Computed values

formula & symmetry & system & method & remark & formation enthalpy [eV per atom] \\
\hline
CPbSSi & R3m, no. 160 & - & PBE+D3(BJ) & - & 0.39 \\
HfTaTe4 & P2/m & sheet, 1 layer & PET-MAD-S 1.6 (machine-learned potential) & doubtful: it includes the strain energy of another functional's geometry & -0.64 \\